Calculated properties

[r²SCAN0] ordered Mg0.5Cd0.5S (P3m1, no. 156): calculated band gap = 4.07 eV
[HSE06] BiSb3Se2Te4, atomically thin sheet, uniaxially strained in-plane by +1.6%, normal to a shortest lattice vector: calculated band gap = 0.95 eV
[PBEsol] MgZnAs2O7 (C2), C2 order with 33% unlike pairs (remark: doubtful: the cells may differ in a second way, such as a distortion that only some of them made, so their differences needn't come from the stated change): calculated band gap = 2.40 eV
[WC] SiGe2N4 (I-42d, no. 122): calculated band gap = 2.43 eV